Calculated properties

* monoclinic potassium barium titanium fluoride (KBaTiF<sub>6</sub>) (C2/c): r2SCAN+U ΔE<sub>hull</sub> 63 meV atom⁻¹, D<sub>calc</sub> 3.40 g/cc
* orthorhombic intermetallic Mg<sub>2</sub>ZrIn<sub>3</sub> (Cmmm): DFT-r2SCAN optical reflectivity R at 450 nm 61 %, optical reflectivity R at 550 nm 61 %, optical reflectivity R at 633 nm 60 %, optical reflectivity R at 650 nm 60 %
* CuAgIn2 (Amm2): DFT-r2SCAN DOS(E<sub>F</sub>) 0.30 per eV per atom
* Ho3ReO7 (C2221): DFT-r2SCAN elastic tensor component C<sub>11</sub> 207 GPa, elastic tensor component C<sub>12</sub> 91.0 GPa, elastic tensor component C<sub>13</sub> 113 GPa, elastic tensor component C<sub>22</sub> 318 GPa, elastic tensor component C<sub>23</sub> 130 GPa, elastic tensor component C<sub>33</sub> 320 GPa